In5La4Se13 (space group Pbam, #55), lattice fixed to that of La4In5S13 / r²SCAN / Debye characteristic temperature from elastic data 233.3 K
MgCdSe2 (space group P-4m2) / PBEsol / Debye characteristic temperature from elastic data 204.3 K
BiIn2Se (space group R-3m, #166), lattice fixed to that of In2BiTe / r²SCAN / Debye characteristic temperature from elastic data 133.4 K
La4SbP2Se (space group P2/m, #10) / HSE06 / Debye characteristic temperature from elastic data 291.3 K
InTaO4 (space group Cmcm) / HSE06 / Debye characteristic temperature from elastic data 324.3 K
SnHgRb2Se4 (space group I-42m, #121) / LDA / Debye characteristic temperature from elastic data 172.3 K
CdGeCl6 (space group R-3, #148) / optB88-vdW / Debye characteristic temperature from elastic data 249.5 K
LiRbCsSb (space group P21/m, #11) / PBEsol / Debye characteristic temperature from elastic data 128.9 K
GaIn4PSb4 (space group R3m, #160) / PBEsol / Debye characteristic temperature from elastic data 203.7 K
C5H9I4Hg2NO2 (space group P1, #1) / rVV10 / Debye characteristic temperature from elastic data 134.2 K
Sr2CdZnO2Se2 (space group P3m1) / PBEsol / Debye characteristic temperature from elastic data 268.5 K
NbOF2 (space group P4/mmm) / r²SCAN / Debye characteristic temperature from elastic data 505.4 K
AgNaTa2O6 (space group Amm2) / PBEsol / Debye characteristic temperature from elastic data 504.9 K
ScRbTe2 (space group P63/mmc, #194) / PBEsol / Debye characteristic temperature from elastic data 203.2 K
Al2Ga3V3 (space group Pmmm, #47) / HSE06 / Debye characteristic temperature from elastic data 461.4 K
imiterite (HgAg2S2) (space group P21/c, #14) / r²SCAN / Debye characteristic temperature from elastic data 162.5 K